{"compound": "CdP2O4F4", "space_group": "No. 13", "method": "r2SCAN+rVV10", "volume [Å³/atom]": 13.5}